In experiments on undoped HfO2 (phase not stated), the band gap is 5.55 eV. Calculations on a neutral vacancy on the oxygen sublattice (VO) (4-fold site) in ferroelectric orthorhombic hafnium dioxide (calculated in a cell of 24 atoms) with optB88-vdW yield a theoretical maximum bandgap in the neighbourhood of the Fermi energy of 2.276 eV and a theoretical highest occupied to lowest unoccupied eigenvalue gap of 1.386 eV.
In experiments on MoS2 (P63/mmc), the electron affinity is 4 eV. Calculations on an ultrathin sheet of 3R-molybdenum(IV) sulfide (2-layer-thick film) with LDA (remark: doubtful) yield an electron affinity (EA) of 4.50 eV.